diamond (C), S_C-S_C, in its lowest form at each charge by DD-r²SCAN => transition level above valence band (+1/0) 3.33 eV, pressure coefficient of the transition level's height above the valence band (+1/0) 1 meV/GPa, pressure coefficient of the transition level's depth below the conduction band (+1/0) 4 meV/GPa
monoclinic HfO2, Zr_Hf-La_Hf, net spin 2 μB at charge +1 and 1 μB at charge 0 by HISS (remark: the host itself traps this carrier about as well; this method missed its lab check) => transition level above valence band (+1/0) 0.70 eV, transition level below conduction band (+1/0) 5.87 eV
4H-SiC, F_i-Cl_C, on the hexagonal site of C, net spin 0 μB at charge 0 and 1 μB at charge -1, in a metastable form at charge 0 by DD-r²SCAN => transition level above valence band (0/-1) 3.00 eV, transition level below conduction band (0/-1) 0.51 eV
zinc blende GaAs, Mg_Ga-Ga_As, in its lowest form at each charge by DD-r²SCAN (remark: one charge would lose its carrier to a band) => transition level above valence band (+3/0) -0.06 eV, pressure coefficient of the transition level's height above the valence band (+3/0) -21 meV/GPa, pressure coefficient of the transition level's depth below the conduction band (+3/0) 135 meV/GPa
ordered Hf0.5Zr0.5O2 (space group Cmmm), Cu_Zr center by HSE (remark: less sure for a partly filled d or f shell; a charge may not be stable; the carriers may be the host's own; the host's gap may be too narrow; this method missed its lab check) => transition level above valence band (+3/+2) 0.18 eV, transition level below conduction band (+3/+2) 5.17 eV
ordered In0.75Al0.25As (space group P-43m), Li_Al center, an ordered alloy by HSE (remark: spin-orbit coupling matters here, and is left out; not converged with the cell's size) => transition level above valence band (-1/-2) 0.18 eV, transition level below conduction band (-1/-2) 0.86 eV
HfSiO4 (space group I4_1/amd), Ni_i center by DD-RSH-CAM (remark: a lower state may be missing; less sure for a partly filled d or f shell; the carriers may be the host's own; a charge may not be stable; this method missed its lab check) => transition level above valence band (-2/-4) 8.13 eV, transition level below conduction band (-2/-4) 0.77 eV
CH2 on N's site in free-standing monolayer h-BN by r²SCAN+rVV10 (remark: the same atoms are lower as another defect; such values missed their lab check) => transition level above valence band (+1/0) 1.82 eV, transition level relative to the vacuum level (+1/0) -4.22 eV, transition level above valence band (0/-1) 2.28 eV, transition level relative to the vacuum level (0/-1) -3.77 eV
diamond cubic Si, Pt_Si-B_Si, net spin 1 μB at charge 0 and 0 μB at charge -1 by HSE => transition level above valence band (0/-1) 0.71 eV, transition level below conduction band (0/-1) 0.43 eV
an adatom of Pd on free-standing monolayer 1T-ZrS2 by r²SCAN+rVV10 (remark: such values missed their lab check) => transition level above valence band (+1/0) 0.05 eV, transition level below conduction band (+1/0) 1.49 eV, transition level relative to the vacuum level (+1/0) -6.75 eV
wurtzite AlN, P_Al center, net spin 1 μB at charge -3 and 0 μB at charge -4 by HISS (remark: one charge is never the lowest (negative U); an unsure charge correction; this method missed its lab check) => transition level above valence band (-3/-4) 5.98 eV, transition level below conduction band (-3/-4) 0.64 eV
YAG (Y3Al5O12) (space group Ia-3d), Li on Al's site, on the 24d site with 4 O neighbours at a mean 1.77 Å by DD-RSH-CAM (remark: a charge may not be stable; the host's gap may be too wide) => transition level above valence band (+3/+2) 1.82 eV, transition level below conduction band (+3/+2) 6.26 eV, transition level above valence band (+2/+1) 1.92 eV, transition level below conduction band (+2/+1) 6.16 eV
monoclinic ZrO2, C_i center, net spin 0 μB at charge +2 and 1 μB at charge +1 by HISS (remark: one charge is never the lowest (negative U); this method missed its lab check) => transition level above valence band (+2/+1) 4.28 eV, transition level below conduction band (+2/+1) 1.86 eV
zinc blende InP, P_In-Cd_In, in its lowest form at each charge by DD-r²SCAN => transition level above valence band (+1/0) 1.20 eV, pressure coefficient of the transition level's height above the valence band (+1/0) 26 meV/GPa, pressure coefficient of the transition level's depth below the conduction band (+1/0) 62 meV/GPa
amorphous Si4O5N2 with one added Rh atom, mean over cells' lowest sites by PBEsol on r²SCAN geometries (remark: not checked against measurements; a learned potential made the glass; this method may prefer other sites; inside a band) => transition level above valence band (+2/+1) -0.12 eV
corundum (Al2O3), Mo_i center, net spin 1 μB at charge +5 and 2 μB at charge +4 by DD-r²SCAN (remark: the same atoms are lower as another defect; an unsure charge correction) => transition level above valence band (+5/+4) 1.26 eV, transition level below conduction band (+5/+4) 8.89 eV